Simulation summary

compound, space group, functional, result
La3Rh2 intermetallic, "P-3m1, trigonal", r2SCAN meta-GGA, unscreened plasma energy of free electrons 3.61 eV; least unscreened plasma energy over polarisations 3.21 eV; lowest plasmon 10.87 eV; sunlight absorbed by an opaque piece 46 %; daylight through a 10 nm film 25 %; width of hyperbolic range 0.00 eV
CaIn2SnTe4, P2/m, r2SCAN+rVV10, unscreened plasma energy of free electrons 2.82 eV; least unscreened plasma energy over polarisations 2.36 eV; lowest plasmon 1.12 eV; width of clear window above plasmon 0.00 eV; sunlight absorbed by an opaque piece 54 %; daylight through a 10 nm film 23 %
Ag2Au2In intermetallic, "C2/c, monoclinic", r2SCAN meta-GGA, unscreened plasma energy of free electrons 7.03 eV; least unscreened plasma energy over polarisations 6.53 eV; plasmonic quality −ε1/ε2 at 633 nm 2.2; sunlight absorbed by an opaque piece 19 %; daylight through a 10 nm film 38 %; width of hyperbolic range 0.00 eV
scandium iridium boride (ScIr2B2), "I4/mmm, tetragonal", r2SCAN meta-GGA, unscreened plasma energy of free electrons 5.27 eV; least unscreened plasma energy over polarisations 4.74 eV; lowest plasmon 8.93 eV; sunlight absorbed by an opaque piece 47 %; daylight through a 10 nm film 35 %; width of hyperbolic range 0.00 eV
Co3Ga, Pmmn, r2SCAN meta-GGA, unscreened plasma energy of free electrons 5.91 eV; least unscreened plasma energy over polarisations 5.53 eV; lowest plasmon 15.01 eV; plasmonic quality −ε1/ε2 at 633 nm 0.67; sunlight absorbed by an opaque piece 31 %; daylight through a 10 nm film 24 %
MgMn2Ga2 intermetallic, "P4/mbm, tetragonal", r2SCAN meta-GGA, unscreened plasma energy of free electrons 3.68 eV; least unscreened plasma energy over polarisations 3.35 eV; lowest plasmon 14.61 eV; plasmonic quality −ε1/ε2 at 633 nm 0.42; sunlight absorbed by an opaque piece 39 %; daylight through a 10 nm film 24 %
Ca4AgGa3, Pmm2, r2SCAN meta-GGA, unscreened plasma energy of free electrons 3.65 eV; least unscreened plasma energy over polarisations 1.62 eV; lowest plasmon 11.86 eV; plasmonic quality −ε1/ε2 at 633 nm 0.60; sunlight absorbed by an opaque piece 37 %; daylight through a 10 nm film 38 %
UCoAl intermetallic, "P-62m, hexagonal", r2SCAN meta-GGA, unscreened plasma energy of free electrons 2.60 eV; least unscreened plasma energy over polarisations 2.01 eV; lowest plasmon 16.19 eV; sunlight absorbed by an opaque piece 41 %; daylight through a 10 nm film 17 %; width of hyperbolic range 0.00 eV